{"formula": "Y2PdAs2", "sg": "P63mc", "xc": "r2SCAN", "shear modulus [GPa]": 44, "Young's modulus E [GPa]": 114}
{"formula": "Ba₄BiS₂", "sg": "Cmcm", "xc": "r2SCAN+rVV10", "shear modulus [GPa]": 17, "Young's modulus E [GPa]": 44}
{"formula": "Li₈CrO₆", "sg": "P6₃cm", "xc": "r2SCAN", "shear modulus [GPa]": 53, "Young's modulus E [GPa]": 131}
{"formula": "In₄PbBi₃", "sg": "I4/mcm", "xc": "r2SCAN+rVV10", "shear modulus [GPa]": 12, "Young's modulus E [GPa]": 33}
{"formula": "CuMg₂AlSe₄", "sg": "I4̄", "xc": "r2SCAN+rVV10", "shear modulus [GPa]": 22, "Young's modulus E [GPa]": 59}
{"formula": "LaIr₂GaSi", "sg": "P4/nmm", "xc": "r2SCAN", "shear modulus [GPa]": 51, "Young's modulus E [GPa]": 138}
{"formula": "Pb₃UO₆", "sg": "Pnma", "xc": "r2SCAN", "shear modulus [GPa]": 29, "Young's modulus E [GPa]": 75}
{"formula": "RbIn₄", "sg": "I4/mmm", "xc": "r2SCAN+rVV10", "shear modulus [GPa]": 18, "Young's modulus E [GPa]": 45}
{"formula": "Sr₂Cu₃Ge₅", "sg": "Ibam", "xc": "r2SCAN", "shear modulus [GPa]": 35, "Young's modulus E [GPa]": 90}
{"formula": "NbAu2", "sg": "P6/mmm", "xc": "r2SCAN", "shear modulus [GPa]": 70, "Young's modulus E [GPa]": 187}
{"formula": "AgSbTe", "sg": "Pnma", "xc": "r2SCAN+rVV10", "shear modulus [GPa]": 10, "Young's modulus E [GPa]": 27}
{"formula": "Zr10Ga3Bi3", "sg": "P-62m", "xc": "r2SCAN", "shear modulus [GPa]": 54, "Young's modulus E [GPa]": 139}
{"formula": "Ca2MnIr3", "sg": "R-3m", "xc": "r2SCAN", "shear modulus [GPa]": 53, "Young's modulus E [GPa]": 141}
{"formula": "AcPtAl", "sg": "Pnma", "xc": "r2SCAN", "shear modulus [GPa]": 19, "Young's modulus E [GPa]": 53}
{"formula": "Ca₁₆Cr₁₅TaO₄₈", "sg": "P1̄", "xc": "r2SCAN+U", "shear modulus [GPa]": 107, "Young's modulus E [GPa]": 271}
{"formula": "CuGaTe2", "sg": "P-4m2", "experimental value": "CuGaTe2 (chalcopyrite, I-42d): Young's modulus 60.4 GPa (ultrasound)", "xc": "r2SCAN", "shear modulus [GPa]": 28, "Young's modulus E [GPa]": 71}